{"compound": "rhombohedral ordered Ga0.375Al0.625P", "space_group": "R3m", "system": "neutral Va_Ga (site 3 of 3), 48-atom host supercell, chemical potentials taken from the elemental phases", "method": "MACE-MPA-0 (machine-learned potential)", "defect formation energy [eV]": 3.18}
{"compound": "tetragonal ordered In0.25Ga0.5Al0.25Sb", "space_group": "P-4m2", "system": "neutral Va_Ga, 32-atom host supercell, chemical potentials taken from the elemental phases", "method": "HSE06", "remark": "doubtful: it includes the strain energy of another functional's geometry", "defect formation energy [eV]": 2.96}
{"compound": "monoclinic MoZrPdSe6", "space_group": "Cm", "system": "neutral Va_Se (site 1 of 6), 27-atom host supercell, chemical potentials taken from the elemental phases", "method": "HSE06", "remark": "doubtful: it includes the strain energy of another functional's geometry", "defect formation energy [eV]": 0.92}
{"compound": "monoclinic In7As5Sb2", "space_group": "Cm", "system": "neutral Va_Sb (site 1 of 2), 42-atom host supercell, chemical potentials taken from the elemental phases", "method": "vdW-DF2", "remark": "doubtful: it includes the strain energy of another functional's geometry", "defect formation energy [eV]": -0.24}
{"compound": "trigonal ordered Cd0.5Zn0.5Te", "space_group": "P3m1", "system": "neutral Zn_i, 36-atom host supercell, chemical potentials taken from the elemental phases", "method": "r2SCAN+rVV10+SOC", "remark": "doubtful: it includes the strain energy of another functional's geometry", "defect formation energy [eV]": 1.74}
{"compound": "monoclinic SnMn2S6", "space_group": "C2/m", "system": "neutral Va_S (next to 3 Mn), 27-atom host supercell, chemical potentials taken from the elemental phases", "method": "BEEF-vdW", "remark": "doubtful: it includes the strain energy of another functional's geometry", "defect formation energy [eV]": 1.17}
{"compound": "Ba8RhPt3", "space_group": "R-3m", "system": "neutral Ba interstitial, 24-atom cell, from the pure elements", "method": "HSE06", "remark": "doubtful: it includes the strain energy of another functional's geometry", "defect formation energy [eV]": 1.93}
{"compound": "tetragonal Y2SiSe", "space_group": "P4/mmm", "system": "neutral Va_Y (next to 4 Se and 2 Si), 32-atom host supercell, chemical potentials taken from the elemental phases", "method": "SevenNet-0 (machine-learned potential)", "defect formation energy [eV]": 3.56}
{"compound": "CaCuF6", "space_group": "R-3", "system": "neutral Cu vacancy, 32-atom cell, from the pure elements", "method": "HSE06", "remark": "doubtful: it includes the strain energy of another functional's geometry", "defect formation energy [eV]": 6.92}
{"compound": "ordered HfS1.75Se0.25", "system": "neutral Va_S (site 4 of 7) in a sheet, 36-atom host supercell, chemical potentials taken from the elemental phases", "method": "HSE06", "remark": "doubtful: it includes the strain energy of another functional's geometry", "defect formation energy [eV]": 4.22}
{"compound": "monoclinic ordered In0.25Al0.75P0.75As0.25", "space_group": "C2", "system": "neutral Va_In, 48-atom host supercell, chemical potentials taken from the elemental phases", "method": "MACE-MPA-0 (machine-learned potential)", "defect formation energy [eV]": 2.00}
{"compound": "trigonal ordered Zr0.2Ti0.8S2", "space_group": "P-3m1", "system": "neutral Zr_i, 45-atom host supercell, chemical potentials taken from the elemental phases", "method": "BEEF-vdW", "remark": "doubtful: it includes the strain energy of another functional's geometry", "defect formation energy [eV]": -2.61}
{"compound": "monoclinic ReW3S2Se6", "space_group": "Pm", "system": "neutral Va_W (site 1 of 3), 24-atom host supercell, chemical potentials taken from the elemental phases", "method": "r2SCAN+rVV10", "defect formation energy [eV]": 5.02}
{"compound": "orthorhombic ordered In0.2Ga0.4Al0.4N", "space_group": "Imm2", "system": "neutral Ga_Al, 30-atom host supercell, chemical potentials taken from the elemental phases", "method": "HSE06", "defect formation energy [eV]": 1.90}
{"compound": "triclinic Cd2P2O7", "space_group": "P-1", "system": "neutral Va_P (site 1 of 2), 44-atom host supercell, chemical potentials taken from the elemental phases", "method": "MACE-MPA-0+D3(BJ) (machine-learned potential)", "defect formation energy [eV]": 10.90}
{"compound": "monoclinic ZnIrSrO5", "space_group": "C2/c", "system": "neutral Ir_Zn, 32-atom host supercell, chemical potentials taken from the elemental phases", "method": "MACE-MPA-0 (machine-learned potential)", "defect formation energy [eV]": 2.13}